DFT results

We ran HISS on the N_O-N_O associate in monoclinic hafnia (3-fold Hf-coordinated O site (mean distance 2.08 Å) and 3-fold Hf-coordinated O site (mean distance 2.08 Å), total magnetic moment 1 μB for q = +3 and 2 μB for q = +2, metastable configuration for q = +3) (remark: it has rearranged away from the named sites; the spin is unsure; the host also self-traps holes; such barriers missed their lab check, and real ones can be far lower) and found that its classical hole-capture energy barrier from the crossing of the configuration-coordinate curves, initial charge +2 is 0.16 eV and its Marcus activation energy for hole capture by the defect in charge state +2 is 0.13 eV.

We ran DD-r2SCAN on N on O's site next to interstitial H in wurtzite ZnO [P63mc] (net spin 1 μB at charge +1 and 0 μB at charge 0, in a metastable form at charge 0) (remark: the carrier changes its orbital on the way; one vibration describes it poorly; such barriers missed their lab check, and real ones can be far lower) and found that its classical barrier for electron capture at charge state +1 (configuration-coordinate diagram) is 0.86 eV, its activation barrier for capture of an electron at charge +1, Marcus model is 0.49 eV and its Marcus activation energy for hole capture by the defect in charge state 0 is 0.00 eV.

We ran HISS on the H_i-Si_Al associate in alpha-aluminum oxide (spin magnetic moments of 1 and 0 μB in charge states +1 and 0, respectively, metastable in charge state +1) (remark: one charge is never the lowest (negative U); such barriers missed their lab check, and real ones can be far lower) and found that its classical barrier for electron capture at charge state +1 (configuration-coordinate diagram) is 0.45 eV, its activation barrier for capture of an electron at charge +1, Marcus model is 0.36 eV, its classical hole-capture energy barrier from the crossing of the configuration-coordinate curves, initial charge 0 is 0.96 eV and its Marcus activation energy for hole capture by the defect in charge state 0 is 0.32 eV.

When the Mg_Ga-Li_Ga associate in hexagonal gallium nitride (net magnetization 2 μB (q = -1), 1 μB (q = -2)) is calculated with DD-r2SCAN (remark: the pair isn't bound at some charges; from an extrapolated curve; such barriers missed their lab check, and real ones can be far lower), the classical barrier for electron capture at charge state -1 (configuration-coordinate diagram) is 0.76 eV, the activation barrier for capture of an electron at charge -1, Marcus model is 0.99 eV, the classical hole-capture energy barrier from the crossing of the configuration-coordinate curves, initial charge -2 is 0.21 eV and the Marcus activation energy for hole capture by the defect in charge state -2 is 0.11 eV.

We ran HISS on the H_i-N_O associate in cubic indium(III) oxide (spin magnetic moments of 1 and 0 μB in charge states +1 and 0, respectively, metastable in charge state 0) (remark: one charge is never the lowest (negative U); such barriers missed their lab check, and real ones can be far lower) and found that its classical barrier for electron capture at charge state +1 (configuration-coordinate diagram) is 0.00 eV and its activation barrier for capture of an electron at charge +1, Marcus model is 0.00 eV.

We ran HISS on the V_Ga-F_O associate in β-gallium(III) oxide [C2/m] (Ga site with 4 O neighbours at a mean 1.84 Å and O site with 3 Ga neighbours at a mean 1.91 Å, magnetic moment 1 μ_B at q = -1 and 0 μ_B at q = -2, metastable configuration at q = -2) (remark: the host also self-traps holes; from an extrapolated curve; such barriers missed their lab check, and real ones can be far lower) and found that its classical hole-capture energy barrier from the crossing of the configuration-coordinate curves, initial charge -2 is 0.48 eV.

We ran DFT-r2SCAN on the H_i-N_O associate in α-quartz silica (net magnetization 1 μB (q = +1), 0 μB (q = 0)) (remark: from an extrapolated curve; such barriers missed their lab check, and real ones can be far lower) and found that its classical hole-capture energy barrier from the crossing of the configuration-coordinate curves, initial charge 0 is 0.08 eV and its Marcus activation energy for hole capture by the defect in charge state 0 is 0.10 eV.

We ran DFT-HSE06 on Tc on Ti's site in rutile TiO2 [P42/mnm] (net spin 3 μB at charge 0 and 2 μB at charge -1) (remark: depends on the cell's size; the host also self-traps holes; such barriers missed their lab check, and real ones can be far lower) and found that its classical hole-capture energy barrier from the crossing of the configuration-coordinate curves, initial charge -1 is 1.21 eV.

When Sb on Hf's site in HfZrO4 [Pc] (net spin 0 μB at charge +1 and 1 μB at charge 0) is calculated with DFT-HSE06 (remark: one charge is never the lowest (negative U); the host also self-traps holes; such barriers missed their lab check, and real ones can be far lower), the classical hole-capture energy barrier from the crossing of the configuration-coordinate curves, initial charge 0 is 1.21 eV and the Marcus activation energy for hole capture by the defect in charge state 0 is 0.73 eV.

When C on N's site next to a vacancy of Al in wurtzite AlN [P63mc] (net spin 1 μB at charge +1 and 0 μB at charge 0, in a metastable form at charge +1) is calculated with DFT-r2SCAN (remark: it has rearranged away from the named sites; one charge is never the lowest (negative U); the same atoms are lower as another defect; such barriers missed their lab check, and real ones can be far lower), the classical barrier for electron capture at charge state +1 (configuration-coordinate diagram) is 1.74 eV, the activation barrier for capture of an electron at charge +1, Marcus model is 1.95 eV, the classical hole-capture energy barrier from the crossing of the configuration-coordinate curves, initial charge 0 is 0.43 eV and the Marcus activation energy for hole capture by the defect in charge state 0 is 0.15 eV.

When C_O in hexagonal lanthana [P-3m1] (spin magnetic moments of 1 and 0 μB in charge states +5 and +4, respectively, metastable in charge state +4) is calculated with DFT-r2SCAN (remark: one charge is never the lowest (negative U); an unsure charge correction; the host also self-traps holes; from an extrapolated curve; such barriers missed their lab check, and real ones can be far lower), the classical hole-capture energy barrier from the crossing of the configuration-coordinate curves, initial charge +4 is 0.01 eV.

When Mg on Si's site next to Si on N's site in β-Si3N4 [P63/m] (on the N site with 3 Si neighbours at a mean 1.73 Å, net spin 0 μB at charge +1 and 1 μB at charge 0) is calculated with DFT-HSE06 (remark: such barriers missed their lab check, and real ones can be far lower), the classical barrier for electron capture at charge state +1 (configuration-coordinate diagram) is 1.08 eV, the activation barrier for capture of an electron at charge +1, Marcus model is 0.80 eV, the classical hole-capture energy barrier from the crossing of the configuration-coordinate curves, initial charge 0 is 1.59 eV and the Marcus activation energy for hole capture by the defect in charge state 0 is 1.08 eV.

We ran DFT-HSE06 on Pb on Zr's site in monoclinic ZrO2 [P21/c] (net spin 0 μB at charge 0 and 1 μB at charge -1) (remark: one charge is never the lowest (negative U); the host also self-traps holes; such barriers missed their lab check, and real ones can be far lower) and found that its classical hole-capture energy barrier from the crossing of the configuration-coordinate curves, initial charge -1 is 1.22 eV and its Marcus activation energy for hole capture by the defect in charge state -1 is 0.97 eV.

When Fe_Ge in rutile germania [P42/mnm] (spin magnetic moments of 2 and 3 μB in charge states 0 and -1, respectively, metastable in charge state -1) is calculated with HISS (remark: a lower electronic state was found; such barriers missed their lab check, and real ones can be far lower), the classical barrier for electron capture at charge state 0 (configuration-coordinate diagram) is 0.59 eV, the activation barrier for capture of an electron at charge 0, Marcus model is 0.73 eV, the classical hole-capture energy barrier from the crossing of the configuration-coordinate curves, initial charge -1 is 0.16 eV and the Marcus activation energy for hole capture by the defect in charge state -1 is 0.12 eV.

We ran DFT-r2SCAN on Fe on Y's site in cubic Y2O3 [Ia-3] (on the Y site with 6 O neighbours at a mean 2.28 Å, net spin 4 μB at charge +1 and 5 μB at charge 0) (remark: the host also self-traps holes; from an extrapolated curve; such barriers missed their lab check, and real ones can be far lower) and found that its classical hole-capture energy barrier from the crossing of the configuration-coordinate curves, initial charge 0 is 0.01 eV and its Marcus activation energy for hole capture by the defect in charge state 0 is 0.03 eV.

When the C_i-Zn_Si associate in diamond cubic silicon (spin magnetic moments of 0 and 1 μB in charge states 0 and -1, respectively, metastable in charge state 0) is calculated with DD-r2SCAN (remark: the same atoms are lower as another defect; such barriers missed their lab check, and real ones can be far lower), the classical barrier for electron capture at charge state 0 (configuration-coordinate diagram) is 1.67 eV, the activation barrier for capture of an electron at charge 0, Marcus model is 1.29 eV and the Marcus activation energy for hole capture by the defect in charge state -1 is 0.78 eV.